Computed values

| Crystal | Symmetry | Method | Largest lasting moment of a d shell in the paramagnet [μB] | Largest instantaneous moment of a d shell [μB] | Mass enhancement of the quasiparticles |
|---|---|---|---|---|---|
| Mn<sub>3</sub>Fe<sub>2</sub>Co<sub>3</sub> | No. 25 | PBEsol+DMFT | 0.807 | 2.125 | 1.698 |